Simulation summary

Sn5Si3Ge2 [Cm]
functional: GFN1-xTB (tight binding)
ΔH_mix relative to SnGe (Cm) and SnSi (Cm): -52.79 meV atom⁻¹

Sn5Si4Ge [Cm, No. 8]
functional: mBEEF
remark: doubtful: it includes the strain energy of another functional's geometry
ΔH_mix relative to SnGe (Cm) and SnSi (Cm): 7.982 meV atom⁻¹